EV93 gives the Ba2BiCu2S5 (010) surface (space group C2/m) (4.0 Å thick layer) a work function of 3.82 eV.

LAK predicts that the AgCl3Na2 (100) surface (space group I4/mmm) (7.8 Å thick layer) (remark: doubtful: it includes the strain energy of another functional's geometry) has a surface energy of 0.41 J/m².

r2SCAN predicts that the CaNi4Si6 (001) surface (space group I-42m) (8.4 Å thick layer) (remark: doubtful) has a density of states within about 0.2 eV of the Fermi level of 0.399 states/eV per atom.

r2SCAN gives the (11-20) surface of HgSnS (space group P3m1) (9.9 Å film) a mean distance to the nearest neighbour of 2.675 Å and a shortest distance between two atoms of 2.554 Å.

r²SCAN+rVV10 gives the Cu_Pd defect in delta-Al3Pd2 (space group P-3m1) (1 out of 18) a substitution energy of 1.36 eV.

LDA predicts that the (010) surface of CoGa2Al6 (space group Immm) (11.9 Å film) has a work function of 4.22 eV.

HSE06 predicts that Fe2NbV5 (space group I4/mmm) (remark: doubtful: it includes the strain energy of another functional's geometry) has a formation energy of 0.21 eV per atom.

r2SCAN gives the GdPtSi (110) surface (space group I41md) (7.2 Å thick layer) a calculated band gap of 0.00 eV.

LDA gives La5O9Y (space group P31m) a calculated widest gap near the Fermi level of 3.779 eV and a calculated gap between filled and empty levels of 3.779 eV.

TASK predicts that Ca2MgO3 (space group P-3m1) has a calculated band gap of 5.60 eV.

r2SCAN predicts that the Co3Ti4W (110) surface (space group P4/mmm) (10.7 Å thick layer) has a work function of 4.29 eV.

PBEsol predicts that Ca3VN3 (space group Cmcm) has a calculated smallest direct gap of 1.017 eV.

r2SCAN predicts that the Br_S defect in O2S2SnSr2 (space group C2/m) (1 out of 8) has a lattice constant a of 12.20 Å, a lattice constant b of 3.878 Å, a lattice constant c of 7.109 Å, a mean distance from the doped site to its 2 nearest neighbours of 3.028 Å and a change in volume per atom of 2.900 %.

BEEF-vdW gives Sc2Rh4ZnGa (space group P4/mmm) a density of states within about 0.4 eV of the Fermi level of 0.329 states/eV per atom.

HISS predicts that Ca3MgPd8 (space group Cm) has a density of states within about 0.4 eV of the Fermi level of 0.330 states/eV per atom.

SevenNet-l3i5 (machine-learned potential) gives Y4In5Se3 (space group C2/m) a volume of 25.0 Å³ per atom.